At the PET-OMat-S (machine-learned potential) level, Ni4CoFe3 (space group Pm, monoclinic) shows a bulk modulus of 161 GPa. According to PBEsol, Al6YLa (space group P-6m2, hexagonal) has a formation energy of -0.44 eV per atom. According to AM05, a tungsten substitutional on niobium in rhombohedral NbKO3 (space group R3m, rhombohedral) (14.3% W substitution) has a calculated widest gap near the Fermi level of 1.498 eV and a calculated gap between filled and empty levels of 0.000 eV. According to r²SCAN, CSi5 (space group C2/m, monoclinic) has a density of states within about 0.4 eV of the Fermi level of 0.120 states/eV per atom. According to LDA, vacancy-ordered double perovskite Rb2ZrCl6 (space group Fm-3m) (remark: doubtful: it includes the strain energy of another functional's geometry) has a formation energy of -2.15 eV per atom. At the LAK level, a neutral nitrogen vacancy in Ge2SiN4 (space group I-42d, tetragonal) (28 atoms/cell) shows a net spin moment of the cell of 1 μB and a largest spin moment on one atom of 0.239 μB. According to MACE-MPA-0 (machine-learned potential), Mg6Te5Se (space group P31m, trigonal) has a bulk modulus of 36 GPa. At the PBEsol level, a hafnium substitutional on tantalum in Al2TaTi (space group Cmmm, orthorhombic) (1 out of 9) shows a density of states within about 0.4 eV of the Fermi level of 0.640 states/eV per atom.